{"compound": "triclinic BaSiTe3", "space_group": "P-1", "method": "r2SCAN+rVV10", "remark": "has imaginary modes", "most imaginary phonon frequency [cm-1]": -17, "highest phonon frequency [cm-1]": 400, "highest longitudinal phonon frequency at gamma [cm-1]": 400}
{"compound": "BaSr2MoN4", "space_group": "Pmn21", "method": "r2SCAN", "remark": "has imaginary modes", "most imaginary phonon frequency [cm-1]": -36, "highest phonon frequency [cm-1]": 854, "highest longitudinal phonon frequency at gamma [cm-1]": 849}
{"compound": "monoclinic Ga2Ge2O7", "space_group": "P21/c", "method": "r2SCAN", "remark": "has imaginary modes", "most imaginary phonon frequency [cm-1]": -32, "highest phonon frequency [cm-1]": 1079, "highest longitudinal phonon frequency at gamma [cm-1]": 1079}
{"compound": "trigonal Ba3Y2WO9", "space_group": "P-3m1", "method": "r2SCAN", "remark": "has imaginary modes", "most imaginary phonon frequency [cm-1]": -115, "highest phonon frequency [cm-1]": 838}
{"compound": "Pb2SmAl3O8", "space_group": "Pn-3m", "method": "r2SCAN", "remark": "has imaginary modes", "most imaginary phonon frequency [cm-1]": -29, "highest phonon frequency [cm-1]": 991}
{"compound": "Cr2ZrTaO8", "space_group": "Cmmm", "method": "r2SCAN+U", "remark": "has imaginary modes", "most imaginary phonon frequency [cm-1]": -141}
{"compound": "AgZnCo2F8", "space_group": "Cmmm", "method": "r2SCAN+U", "remark": "has imaginary modes", "most imaginary phonon frequency [cm-1]": -33, "highest phonon frequency [cm-1]": 511}
{"compound": "LaBiO2S", "space_group": "P3m1", "method": "r2SCAN", "remark": "has imaginary modes", "most imaginary phonon frequency [cm-1]": -30, "highest phonon frequency [cm-1]": 507, "highest longitudinal phonon frequency at gamma [cm-1]": 506}
{"compound": "YbAl2Cl8", "space_group": "I41/acd", "method": "r2SCAN+rVV10", "remark": "has imaginary modes", "most imaginary phonon frequency [cm-1]": -13, "highest phonon frequency [cm-1]": 555}
{"compound": "orthorhombic SrYAgSeS2", "space_group": "Cmcm", "method": "r2SCAN", "remark": "has imaginary modes", "most imaginary phonon frequency [cm-1]": -31, "highest phonon frequency [cm-1]": 290, "highest longitudinal phonon frequency at gamma [cm-1]": 287}
{"compound": "hexagonal Cs3Ba4(CO3)3F5", "space_group": "P63mc", "method": "r2SCAN", "remark": "has imaginary modes", "most imaginary phonon frequency [cm-1]": -25, "highest phonon frequency [cm-1]": 1471, "highest longitudinal phonon frequency at gamma [cm-1]": 1471}
{"compound": "orthorhombic SrSnSeS", "space_group": "Pmm2", "method": "r2SCAN+rVV10", "remark": "has imaginary modes", "most imaginary phonon frequency [cm-1]": -57, "highest phonon frequency [cm-1]": 242, "highest longitudinal phonon frequency at gamma [cm-1]": 231}
{"compound": "monoclinic Ca2VF8", "space_group": "C2/m", "method": "r2SCAN+U", "remark": "has imaginary modes", "most imaginary phonon frequency [cm-1]": -26, "highest phonon frequency [cm-1]": 775, "highest longitudinal phonon frequency at gamma [cm-1]": 775}
{"compound": "tetragonal SrHfO3", "space_group": "P4/mbm", "method": "r2SCAN", "remark": "has imaginary modes", "most imaginary phonon frequency [cm-1]": -105, "highest phonon frequency [cm-1]": 832}
{"compound": "BaMgCoF6", "space_group": "C2/c", "method": "r2SCAN+U", "remark": "has imaginary modes", "most imaginary phonon frequency [cm-1]": -21, "highest phonon frequency [cm-1]": 526}
{"compound": "monoclinic Y2NiF8", "space_group": "C2/m", "method": "r2SCAN+U", "remark": "has imaginary modes", "most imaginary phonon frequency [cm-1]": -57, "highest phonon frequency [cm-1]": 658, "highest longitudinal phonon frequency at gamma [cm-1]": 658}